Simulation summary

| crystal | space group | system | functional | remark | result |
|---|---|---|---|---|---|
| Ag (silver) | Fm-3m | F diffusing interstitially, at 1 bar F2, assuming a dilute solution and no compound formation | r2SCAN + harmonic transition-state theory | not checked against measurements; beyond the dilute limit, so only a formal value | log10 permeability in atoms/(m·s) at 100 °C 30.8; log10 permeability in atoms/(m·s) at 400 °C 25.2; log10 permeability in atoms/(m·s) at 800 °C 22.7 |
| WH2* → WH* + H* on W(110) | - | - | rev-vdW-DF2 | - | transition-state W–H bond length for the bond being broken 2.55 Å; magnitude of the imaginary frequency at the transition state in the rigid-slab approximation 122 1/cm; net QTAIM charge on the adsorbate in the transition state -0.70 e; E_ZPE(TS) − E_ZPE(IS) -0.08 eV |
| H3PO4-facilitated water attack on cluster-modeled SiO2 (SiF3-OSiH3) with Si-O bond rupture in an aqueous medium | - | 3 additional explicit water molecules, 1 M etchant, associative mechanism | PBE0-D3(BJ)/SMD//B3LYP-D4 | this method missed its lab check; in ωB97M-V/SMD it lies below a neighboring minimum, so is no barrier from that side | G(TS2) − G(separated reactants) for H transfer at 25 °C 15.8 kJ mol⁻¹; ΔG(TS3, H transfer) vs. separated reactants at 25 °C 21.6 kJ mol⁻¹ |
| gaseous SiMe(NC4H8)⁺ | - | doublet, cation of: methyl(pyrrolidino)silicon | ωB97X-D3(BJ) | - | E_ZPE 4.298 eV |
| non-crystalline In–Ga–Zn oxide with [In]:[Ga]:[Zn] = 1:4:1 | - | Ga atom (bonded to 5 O at 1.86 to 2.16 Å), defect-free quenched configuration #2 | HSE06 on r2SCAN geometries | such values missed their lab check; a learned potential made the glass | gallium-71 quadrupolar coupling C_Q 12.2 MHz |
| HfN | Fm-3m | dissolved Au, rich limits set by the pure elements or spontaneous vacancies, ignoring other compounds | DFT-r2SCAN | this method missed its lab check | activation energy for Hf-vacancy-mediated diffusion at equilibrium under Hf-rich conditions, referenced to the most stable site 4.83 eV; activation energy for N-vacancy-mediated diffusion at equilibrium under Hf-rich conditions, referenced to the most stable site 3.29 eV; activation energy for Hf-vacancy-mediated diffusion at equilibrium under N-rich conditions, referenced to the most stable site 3.20 eV; activation energy for N-vacancy-mediated diffusion at equilibrium under N-rich conditions, referenced to the most stable site 5.20 eV |
| Os | P63/mmc | O trapped at a vacancy, O next to 3 Os, including the vacancy's formation, O taken from O2 gas | DFT-r2SCAN | not checked against measurements | solution energy E_sol excluding zero-point energy 2.33 eV; heat of solution with zero-point correction 2.38 eV |
| amorphous SiO2 with 1.4 free OH per nm² | - | ligand transfer O* + Hhfac → O-H* + hfac*, which hands hfac to a top Si atom (originally bonded to 4 O), 1.45 nm² cell | r2SCAN+rVV10 | one patch of a glass that a learned potential made; the site is in a strained three-membered ring; the surface is metastable, as it has a lower form | zero-point energy contribution to the activation energy from the adsorbed state -0.09 eV; zero-point vibrational energy correction to the TS energy, with separated reactants as the zero of energy -0.07 eV; change in zero-point energy on adsorption, before reaction 0.02 eV |
| interstitial H in amorphous In-Ga-Zn oxide (In:Ga:Zn = 5:1:6) | - | mean over samples, Fermi level at the conduction band minimum, against ½H2 | DD-PBE0 | a learned potential made the glass; not checked against measurements | E_f at the most stable site (q = +1) -0.87 eV; E_form at the most stable site (q = -1, hydride only for q = -1) 0.47 eV |
| monoclinic Hf0.5Zr0.5O2, space group P21/c, doped with strontium (3.12% of cation sites) and containing 1.56% compensating oxygen vacancies | - | in-plane cell vectors of the polar phase's (111) plane scaled by +2% biaxial strain, own orientation of lowest energy, one special quasi-random Zr16Hf15SrO63 cell | DFT-r2SCAN | not checked against measurements | orientationally averaged static dielectric constant, clamped cell 20.2; out-of-plane static dielectric constant (constant strain, long axis ~55° and twofold axis ~55° from the film normal, normal inside the obtuse angle) 21.3; ε∞ (mean) 4.79; ε_min^S (static, smallest principal value) 16.9; intermediate principal static dielectric constant at constant strain 21.6; highest principal component of the static clamped-strain permittivity 22.1 |
| amorphous InGaZnO4 with a low mass density of 4.75 g cm⁻³ | - | O atom (bonded to 2 In, 1 Ga and 1 Zn; 3.61 Å from the defect) at interstitial H (charge -1; as H on metal; nearest metals Ga at 1.7 Å, Zn at 1.8 Å, Ga at 3.1 Å, In at 3.4 Å and In at 3.5 Å) | LAK on r2SCAN geometries | such values missed their lab check; a learned potential made the glass; usually not the lowest form at this charge | ¹⁷O C_Q -1.63 MHz |
| MoO2(CH3)Br* + H* -> MoO2Br* + CH4* on Mo (321) | - | - | optB88-vdW//rev-vdW-DF2 | the same calculation in rev-vdW-DF2 missed its lab check; only an estimate, as no saddle converged | reaction barrier referenced to the separately adsorbed reactants 1.44 eV |